Computed values

| formula | symmetry | method | remark | mean distance from the Ga site to its first shell of neighbours [Å] |
|---|---|---|---|---|
| Ga<sub>2</sub>B<sub>4</sub>N<sub>5</sub>As | Cm, No. 8 | r2SCAN+rVV10 | - | 1.848 |
| Pt<sub>3</sub>Hg<sub>3</sub>Ga<sub>2</sub> | Pm, No. 6 | PBE | - | 2.579 |
| Ga6Se7 | P21/m | PBEsol | - | 2.631 |
| Ga<sub>3</sub>N<sub>2</sub>P | P3m1, No. 156 | r2SCAN | doubtful: the result may have an error that comes from the set-up or the analysis | 2.067 |
| GaAlO<sub>3</sub> | R3, No. 146 | PBEsol | doubtful: the result may have an error that comes from the set-up or the analysis | 1.958 |